Simulation summary

Compound & Case & Functional & Remark & Net s spin on the atom (in its PAW sphere) [electrons] & Net p spin on the atom (in its PAW sphere) [electrons] \\
\hline
amorphous InGaZnO$_{4}$ with a low mass density of 5.53 g cm⁻³ & O atom (neighbours Ga at 1.92 Å (which has 3 O), Zn at 1.99 Å (4 O), Zn at 2.13 Å (4 O), In at 2.25 Å (4 O); 2.93 Å from the defect) at an O vacancy holding one H (charge 0; as H on metal; the missing O was bonded to 2 In and 1 Ga; nearest metals Ga at 1.7 Å, In at 2.6 Å, Ga at 2.9 Å, Zn at 3.2 Å and Ga at 3.5 Å) & LAK on r2SCAN geometries & a learned potential made the glass; it may ionize in a larger cell; this form is never the stable one in HSE06 & 0.012 & 0.058 \\